First-principles data

Mo3N2 (P6_3/mcm) | DFT (r2SCAN) | mean atomic volume: 11.2 Å³ per atom
Mn4Fe(OH)10F9·2H2O (P1) | r2SCAN+rVV10 | bulk modulus K: 42 GPa